Computed values

formula  space group  method  result
Hg2PtI6  P-1  optB86b-vdW  density ρ 6.84 g/cc
Os<sub>2</sub>Re  Pnma  DFT-r2SCAN  density ρ 22.07 g/cc; cohesive energy of the solid 8.01 eV atom⁻¹; DOS at the Fermi level 0.623 per eV per atom